- K6O2S (P-31m): SevenNet-l3i5 (machine-learned potential) incompressibility 24 GPa
- RbKAuAs (#11): MACE-MPA-0 (machine-learned potential) incompressibility 19 GPa
- BaZn2GeSi (#107): HSE06 incompressibility 60 GPa
- Au2In3Sn (#160): PET-OMAD-S (machine-learned potential) incompressibility 68 GPa
- YAgOSe (R-3m): MACE-MPA-0 (machine-learned potential) incompressibility 75 GPa
- MgGa2SnN4 (Pmm2): HISS incompressibility 173 GPa
- NbNi4 (I4/m): MACE-MPA-0 (machine-learned potential) incompressibility 208 GPa
- RaSr2Se3 (P-3m1): PET-MAD-S 1.6 (machine-learned potential) incompressibility 40 GPa
- Hf3TiCN2 (I4mm): PBEsol incompressibility 227 GPa
- Ca3Pd2Au (#123): MACE-MPA-0 (machine-learned potential) incompressibility 53 GPa
- GaAsSiTe (P3m1): rev-vdW-DF2 incompressibility 31 GPa
- TaNbMoSi6 (#3): PET-MAD-S 1.6 (machine-learned potential) incompressibility 177 GPa